TiNbSi$_2$As$_2$ (P4mm, no. 99) was studied in vdW-DF2, where its DOS near E$_F$ (about ±0.4 eV) equals 0.316 states/eV per atom.